Calculated properties

GFN1-xTB (tight binding) run on WS2 [P21/c] finished: N(E) within ~0.4 eV of EF = 0.234 states/eV per atom, energy relative to the P42/mnm phase = -114.0 meV atom⁻¹
DFT-PBE run on Ru₂CoNiSi₈ [P2/m, no. 10], at p = 3 GPa finished: N(E) within ~0.4 eV of EF = 0.376 states/eV per atom
DFT-r2SCAN run on Ta2NbN3 [P3] finished: N(E) within ~0.4 eV of EF = 0.097 states/eV per atom
DFT-PBE run on TaW₃Si₈ [Pmmm, no. 47] finished: N(E) within ~0.4 eV of EF = 0.214 states/eV per atom